First-principles data

| Compound | Symmetry | Theory | Remark | Mixing enthalpy with respect to C2/m Ba₄PI₅ and C2/m Ba₄PBr₅ [meV/atom] |
|---|---|---|---|---|
| Ba4PI2Br3 | Cm | HSE | doubtful: it includes the strain energy of another functional's geometry | 10.30 |
| Ba₄PI₄Br | C2/m, #12 | LDA | doubtful: it includes the strain energy of another functional's geometry | 9.861 |